We ran RPBE on rescaled r²SCAN geometries on a freestanding (10-11) thin film (t = 1.9 nm) of Re [P6₃/mmc] (thickness 18 atomic layers, two Re-terminated surfaces, each cut 0.35 Å above the underlying layer, T = 300 K, I ∥ [11-2-3]) (remark: not checked against measurements) and found that its ballistic conductance per unit width at E − EF = -0.2 eV is 18.4 G₀/nm, its ballistic conductance per unit width at E − EF = -0.1 eV is 18.6 G₀/nm, its ballistic conductance per unit width at E − EF = +0.1 eV is 16.1 G₀/nm and its ballistic conductance per unit width at E − EF = +0.2 eV is 17.0 G₀/nm.
We ran r²SCAN+rVV10 on the band of the bend of CH bonded to two C (the 3rd highest in wavenumber of 3 such; one mode per cell) at the reacting site after the step aniline → NHPh* + H* (aniline dissociates at a bond to H) on pristine Co(0001) slab (lateral cell size 0.8 nm²) (remark: the product may have lower forms) and found that its share of the assigned vibration in the band is 77 %.
We ran HISS on S on O's site next to Sn on Si's site in α-quartz SiO2 [P3221] (net spin 0 μB at charge 0 and 1 μB at charge -1) (remark: such values missed their lab check) and found that its energy released on relaxing charge state 0 from the equilibrium geometry of charge state -1 to its own is 1.97 eV and its energy released on relaxing charge state -1 from the equilibrium geometry of charge state 0 to its own is 1.93 eV.
When the recoil ejection of O from the surface of bare bixbyite Y2O3(111) (PKA: outermost O, 3 O-Y bonds to the surface, recoil energy 12.43 eV at polar angle 25° from the outward normal, random unblocked azimuth, 1.94 nm² cell, 0 K, single MD trajectory) is calculated with r²SCAN molecular dynamics, the sphere-integrated magnetic moment on the O after 52.48 fs is 1.08 Bohr magnetons and the sphere-integrated magnetic moment on the O after 64.73 fs is 1.13 Bohr magnetons.
We ran r²SCAN on Pd diffusion along the symmetrical [1-10] tilt boundary (Σ = 3, (111) boundary plane) in face-centred cubic Cu (remark: this method missed its lab check) and found that its ΔE_seg (reference: most stable solute site in bulk Cu, negative = segregation favored) is 0.01 eV.
We ran r²SCAN on Pt at the Σ13 (431)[-111] symmetric tilt grain boundary in bcc Mo (solute swapped for a Mo atom 2.9 Å from the plane of the boundary, one per 1.01 nm² of boundary area) (remark: this method missed its lab check) and found that its segregation energy ΔE_seg from a bulk Mo substitutional site (negative if bound) is -0.27 eV.
When polar orthorhombic (Pca21) HfO2 with Mg on 3.12% of the cation sites and Nb on 6.25% of the cation sites (stress-free, one quasi-random Hf29Nb2MgO64 cell, uniform polarization reversal with the polar and spacer layers swapping roles) is calculated with GGA-PBEsol (remark: not checked against measurements; another path to the same state is lower), the transition-state energy for polarization switching, relative to the initial polar state is 78.1 meV per formula unit.
We ran RPBE on r²SCAN+rVV10 geometries on a BaTiO₃(001) thin-film capacitor (polar tetragonal P4mm phase) with VN(001) electrodes at zero bias (short circuit) (16 cation planes thick, ending in TiO2 below and BaO above, rock-salt VN strained to fit the film, abrupt single-domain model, polarized toward the top interface) (remark: the same calculation in HSE06 missed its lab check; carriers spilled into the film in r2SCAN+rVV10, so barriers and fields reflect a pinned band edge, not the interface) and found that its electron Schottky barrier height with polarization pointing away from the interface is -0.15 eV, its electron Schottky barrier height with polarization pointing toward the interface is -0.07 eV, its p-type SBH (polarization away from the interface) is 2.06 eV and its hole SBH at the interface on the head side of the polarization vector is 1.98 eV.
When In2O3 (Ia-3) with Si on 1.56% of the In sites (4.8×10²⁰ cm⁻³) (periodic array of neutral dopants, site beside 6 O, at the undoped r2SCAN lattice, site symmetry -3, no spin-orbit coupling) is calculated with TASK on r²SCAN geometries (remark: not checked against measurements; another form is close in energy, and other methods may prefer it), the penetration of the Fermi level into the rigid conduction band of the undoped host filled with as many electrons is 0.758 eV and the Fermi-level density of states N(EF) for the same number of electrons in rigid host bands is 1.1e+21 per eV per cm³.
When Ti on B's site in BN [F-43m] (charge -1, spin 1, about Td symmetry, nucleus: B with 4 N at 1.56 to 1.57 Å, 4.42 Å from the atom with the most spin, mean of 24 alike) is calculated with r²SCAN on HSE06 geometries (remark: in a test radical the isotropic part was over 25% off the all-electron value), the ¹¹B Fermi contact term A_iso is 0.33 MHz and the b(¹¹B) (A∥ = a + 2b) is 0.24 MHz.
When B at the C site with added H near the interface between SiO₂ and 4H-SiC(11-20) (site 2.2 Å into 4H-SiC from slab interface 1) is calculated with TASK (remark: one site in one model; a metastable level in HSE06; the same calculation in HSE06 missed its lab check), the trap energy ET − EV for the +1/0 transition, with EV of 4H-SiC is 0.09 eV.
When Y-doped m-HfO₂ (P21/c), 6.25 cat% Y, with 1.56% compensating O vacancies (lattice-matched to the polar phase's (111) plane under +1% biaxial strain, own minimum-energy orientation, cation disorder from a single Hf₃₀Y₂O₆₃ SQS) is calculated with HSE06 on r²SCAN+rVV10 geometries (remark: not checked against measurements), the energy above the polar Pca2_1 film is 44.5 meV per formula unit.
When tetragonal Hf₀.₅Zr₀.₅O₂ in P42/nmc with non-compensating O vacancies at 3.12% of the O sites (lattice-matched to the polar phase's (001) plane under -2% biaxial strain, own minimum-energy orientation, cation disorder from a single Hf₁₆Zr₁₆O₆₂ SQS) is calculated with r²SCAN (remark: the same calculation in r2SCAN+rVV10 missed its lab check), the orientationally averaged static dielectric constant, clamped cell is 73.1, the mechanically clamped static dielectric constant in the film's thickness direction, with the fourfold axis in that direction is 17.9, the lowest principal low-frequency permittivity at constant strain, electronic plus ionic is 17.8, the intermediate principal static dielectric constant (strain-clamped) is 86.3 and the ε_max^S (static, largest principal value) is 115.2.
When an O atom (bonded to 2 Ga and 1 Zn; 3.69 Å from the defect) at interstitial H (charge +1; as a hydroxyl; nearest metals Ga at 2.5 Å, In at 2.7 Å, Zn at 2.8 Å, Ga at 3.1 Å and In at 3.1 Å) in amorphous indium gallium zinc oxide with an atomic ratio of In:Ga:Zn = 3:2:1 is calculated with HSE06 on r²SCAN geometries (remark: such values missed their lab check; a learned potential made the glass; includes a lasting rearrangement of the glass), the ¹⁷O QCC (C_Q) is 4.76 MHz.
When NH₂ adsorbed on hydroxylated rutile SnO₂(110), with 4.7 terminal OH and 4.7 bridging OH per nm² (coverage 0.78 per nm², reacted: NOH3 (with OH from the surface, on Sn)) is calculated with r²SCAN+rVV10 (remark: not checked against measurements; electrons probably enter the slab's conduction band, so it's sensitive to the cell and method; depends on the slab's thickness; other products may be lower), the reactive adsorption energy relative to the gas-phase molecule (negative = exothermic) is -0.60 eV.
We ran HSE06 + transition-state theory with a kT/h prefactor on Si dangling bond back-bonded to two Si and one O near the SiO₂/Si(001) interface (1.2 Å into the Si from interface 1, total charge 0, reaction: Si-H + HCl → Si-Cl + H2) (remark: one path at one site in one model; the reactants have a lower arrangement; not checked against measurements) and found that its log10(kf/s⁻¹) with zero-point energy correction at 125 °C is 2.0 and its log10(kf/s⁻¹) with zero-point energy correction at 400 °C is 6.7.
When the reaction Cu(hfac)(cod)* + H* → Cu(cod)* + Hhfac* on Al/Cu-terminated θ-CuAl2(101) (Hhfac: hexafluoroacetylacetone (enol), cod: 1,5-cyclooctadiene, hfac: hexafluoroacetylacetonate) is calculated with harmonic transition-state theory on rev-vdW-DF2 (remark: this method missed its lab check on barriers; the saddle is only one stage's, and another may be higher; a lower path, on which other bonds change too, may exist; a much lower path may exist; DFT didn't follow the whole path), the log10(kf/s⁻¹) at 200 °C, per site at unit coverages is -11.2, the log10(kf/s⁻¹) at 300 °C, per site at unit coverages is -7.0, the log10(kf/s⁻¹) at 400 °C, per site at unit coverages is -4.1 and the log₁₀(k_−1/s⁻¹), reverse step, per site with θ = 1 for each reacting adsorbate, T = 300 °C is -6.1.
We ran PBE0-D3(BJ)//ωB97X-D3(BJ) on the gas-phase ion-pair formation e⁻ + W(CO)₅·C4H8O → W(CO)₅⁻ + C4H8O⁺ + e⁻ (thf: tetrahydrofuran) (remark: not checked against measurements) and found that its 0 K thermochemical threshold energy is 8.06 eV.
When a shorted wurtzite-Al₀.₆₇Sc₀.₃₃N (0001) capacitor with Pt(111) as the lower and Au(111) as the upper electrode (8 cation planes thick, ordered alloy with zigzag chains of the rarer cation, fcc Pt and fcc Au strained to fit the film, abrupt single-domain model, polarized away from the top interface) is calculated with r²SCAN+rVV10 (remark: not checked against measurements), the polarisation perpendicular to the film for its central atomic structure at E = 0, relative to the h-BN-like layered phase is 104.9 μC/cm², the dielectric displacement at the film centre is 104.4 μC/cm², the through-thickness strain in the middle of the film relative to bulk strained to the same in-plane lattice is -0.2 % and the bulk value of the average out-of-plane cation–anion polar shift is 0.50 Å.
We ran r²SCAN+rVV10 on the reaction Ga(CH3)3(g) → Ga(CH3)2* + CH3* (dissociative adsorption; Ga(CH3)2 goes to the N atom and CH3 to the Ga atom) at two bonded surface atoms (bare Ga and bare N) on GaAs(110) surface without adsorbates (1.35 nm² slab cell) and found that its zero-point correction to ΔE_rxn, from the separated reactants to the product is 0.07 eV.
When the reaction HCl(g) → HCl(surface, split or whole) on GaN(10-10), with one NH2 on each top Ga and one H on each top N, after adsorbing 8.1 HCl per nm² (0.99 nm² cell) is calculated with rev-vdW-DF2//r²SCAN+rVV10 (remark: not checked against measurements), the average reaction energy from zero to this coverage is -1.39 eV and the mean reaction energy between 6.1 nm⁻² and this coverage is -1.35 eV.
We ran DD-r²SCAN on Sn on Ga's site next to interstitial F in InGaZnO4 [P2/m] (with its cations ordered, net spin 1 μB at charge +1 and 0 μB at charge 0) (remark: such values missed their lab check) and found that its Eem^vert (e⁻ capture, initial q = +1) is 0.90 eV and its vertical optical transition energy for hole ionization at q = +1 is 3.18 eV.
We ran HSE06-D3(BJ)//r²SCAN+rVV10 on a neutral Al atom on In's site in InP(110) surface without adsorbates (1.47 nm² slab cell) (remark: r2SCAN+rVV10 missed its lab check) and found that its surface segregation energy referenced to layer 6, negative if favored is 0.28 eV, its segregation energy from the 6th to the 2nd atomic layer, negative if favorable is -0.06 eV, its energy change on moving the atom from the sixth layer to the third layer is -0.01 eV and its segregation energy to the 4th atomic layer from the 6th (negative = energetically favored) is -0.01 eV.
We ran r²SCAN on HSE06 geometries on a vacancy of Ga next to interstitial H in zinc-blende GaP [F-43m] (charge 0, spin 1, about C3v symmetry, nucleus: Ga with 4 P at 2.36 Å, 4.6 Å from the atom with the most spin, mean of 3 alike) (remark: the isotropic part lacks core polarization; in a test radical the isotropic part was over 25% off the all-electron value) and found that its ⁶⁹Ga isotropic hyperfine coupling is -5.94 MHz and its axial hyperfine coupling constant b of ⁶⁹Ga (with A∥ = a + 2b) is -0.20 MHz.